1. LiY3Si2O8F2 (#15): DFT-r2SCAN elastic stiffness C44 67.4 GPa, elastic stiffness C55 76.4 GPa, elastic stiffness C66 74.5 GPa, elastic stiffness C15 -2.2 GPa, elastic stiffness C25 -19.6 GPa, elastic stiffness C35 -9.1 GPa
2. WMnIr6 intermetallic (#123): DFT-r2SCAN spectral reflectance R(λ) at 450 nm 66 %, spectral reflectance R(λ) at 550 nm 65 %, spectral reflectance R(λ) at 633 nm 63 %, spectral reflectance R(λ) at 650 nm 63 %
3. MgMo2O2(PO4)2 (#2): r2SCAN+U effective mass of electrons in the [011] direction 0.56 mₑ, electron effective mass m_e* at 13° to [1−11] 49 mₑ
4. RbAg2NbCl8 (P-1): r2SCAN+rVV10 Bader volume averaged over Rb sites 29.0 Å^3, Bader volume averaged over Ag sites 20.9 Å^3, Bader volume averaged over Nb sites 10.9 Å^3, Bader volume averaged over Cl sites 30.1 Å^3
5. ZnPaMo2O8 (I-4): r2SCAN+U total magnetic moment per atom 0.2 μB per atom
6. barium magnesium indium silicide Ba2Mg4InSi3 (#115): DFT-r2SCAN average volume per atom 25 Å³ per atom
7. EuTi(BO3)2 (#148): DFT-r2SCAN depth of the opposite-spin VBM below the overall VBM 3.54 eV, energy separation between the spin-up and spin-down conduction band minima 0.31 eV
8. alpha-Bi(SeO3)Cl: DFT-r2SCAN bandgap (r2SCAN, SOC not included) 3.97 eV